compound; system; functional; remark; result
the aqueous half-reaction [Co(H3SiO4)(H2O)5]²⁺ + e⁻ ⇌ [Co(H3SiO4)(H2O)5]⁺; ligand, in any protonation state: silicate; ωB97M-V/C-PCM//B3LYP-D4 with no outer waters and a literature proton hydration energy; the same calculation in ωB97M-V/SMD missed its lab check; standard reduction potential vs. SHE 2.54 V
SiBr2CH3(ads) → CH3(ads) + SiBr2(ads) on C49-TiSi2(021) (Si termination, a < c < b); -; rev-vdW-DF2; not checked against measurements; ΔE_rxn (species adsorbed separately) -0.29 eV